DFT results

[HSE06 on r²SCAN geometries] 4H polytype of SiC (P6₃mc) with indium substituted for 2.78% of its carbon atoms (1.3×10²¹ dopants per cm³), neutral dopants periodically arranged on hexagonal sites (4 Si neighbors, symmetry 3m), undoped lattice constants from r2SCAN, SOC omitted (remark: not checked against measurements; another form is close in energy, and other methods may prefer it): calculated mean energy of the third-lowest majority-spin impurity band in the gap (above the valence band edge) = 1.88 eV, calculated bottom of the third-lowest majority-spin impurity band in the gap (above the valence band edge) = 1.80 eV, calculated top of the third-lowest majority-spin impurity band in the gap (above the valence band edge) = 2.09 eV, filling of the third-lowest majority-spin impurity band in the gap = 100 %, share on In of the third-lowest majority-spin impurity band in the gap = 30 %, share on In's neighbors of the third-lowest majority-spin impurity band in the gap = 26 %
[LAK on r²SCAN geometries] 4H polytype of SiC (P6₃mc) with bismuth substituted for 6.25% of its carbon atoms (3.0×10²¹ dopants per cm³), neutral dopants periodically arranged on hexagonal sites (4 Si neighbors, symmetry 3m), undoped lattice constants from r2SCAN, SOC omitted (remark: not checked against measurements; another form is close in energy, and other methods may prefer it; the valence band edge is ill-defined): calculated mean energy of the third-lowest majority-spin impurity band in the gap (above the valence band edge) = 1.81 eV, calculated bottom of the third-lowest majority-spin impurity band in the gap (above the valence band edge) = 1.57 eV, calculated top of the third-lowest majority-spin impurity band in the gap (above the valence band edge) = 2.32 eV, filling of the third-lowest majority-spin impurity band in the gap = 80 %, share on Bi of the third-lowest majority-spin impurity band in the gap = 33 %, share on Bi's neighbors of the third-lowest majority-spin impurity band in the gap = 23 %
[TASK on r²SCAN geometries] 4H polytype of SiC (P6₃mc) with gallium substituted for 2.78% of its carbon atoms (1.3×10²¹ dopants per cm³), neutral dopants periodically arranged on hexagonal sites (4 Si neighbors, symmetry 3m), undoped lattice constants from r2SCAN, SOC omitted (remark: not checked against measurements; another form is close in energy, and other methods may prefer it; the valence band edge is ill-defined): calculated mean energy of the third-lowest majority-spin impurity band in the gap (above the valence band edge) = 1.09 eV, calculated bottom of the third-lowest majority-spin impurity band in the gap (above the valence band edge) = 0.73 eV, calculated top of the third-lowest majority-spin impurity band in the gap (above the valence band edge) = 1.37 eV, filling of the third-lowest majority-spin impurity band in the gap = 97 %, share on Ga of the third-lowest majority-spin impurity band in the gap = 31 %, share on Ga's neighbors of the third-lowest majority-spin impurity band in the gap = 24 %
[LAK on r²SCAN geometries] 4H polytype of SiC (P6₃mc) with antimony substituted for 6.25% of its carbon atoms (3.0×10²¹ dopants per cm³), neutral dopants periodically arranged on hexagonal sites (4 Si neighbors, symmetry 3m), undoped lattice constants from r2SCAN, SOC omitted (remark: not checked against measurements; another form is close in energy, and other methods may prefer it; the valence band edge is ill-defined): calculated mean energy of the third-lowest majority-spin impurity band in the gap (above the valence band edge) = 1.79 eV, calculated bottom of the third-lowest majority-spin impurity band in the gap (above the valence band edge) = 1.58 eV, calculated top of the third-lowest majority-spin impurity band in the gap (above the valence band edge) = 2.16 eV, filling of the third-lowest majority-spin impurity band in the gap = 83 %, share on Sb of the third-lowest majority-spin impurity band in the gap = 24 %, share on Sb's neighbors of the third-lowest majority-spin impurity band in the gap = 27 %